At the LDA level, Ru₂VO₆ in Cmmm, No. 65 (remark: doubtful: it includes the strain energy of another functional's geometry) shows an energy relative to the P42/mnm order of 0.733 meV/atom.
According to HSE, copper(II) tantalate in Cmmm, No. 65 (remark: doubtful: it includes the strain energy of another functional's geometry) has an energy relative to the P42/mnm order of 35.64 meV/atom.
At the LDA level, PdTa₂O₆ in Cmmm, No. 65 (remark: doubtful: it includes the strain energy of another functional's geometry) shows an energy relative to the P42/mnm order of 36.89 meV/atom.
According to LAK, MgIr₂O₆ in Cmmm, No. 65 (remark: doubtful: it includes the strain energy of another functional's geometry) has an energy relative to the P42/mnm order of 23.63 meV/atom.